Calculated properties

Task: estimate the HSE06 on r²SCAN geometries result for an O atom (bonded to 1 In and 2 Ga; 3.14 Å from the defect) at an O vacancy (charge 0; the missing O was bonded to 2 In and 1 Ga; nearest metals In at 1.4 Å, Ga at 1.7 Å, In at 2.2 Å, Ga at 3.7 Å and Ga at 3.7 Å) in amorphous InGaZnO4 (remark: such values missed their lab check; a learned potential made the glass).
Answer: ¹⁷O quadrupole coupling C_Q (eQV_zz/h) 5.30 MHz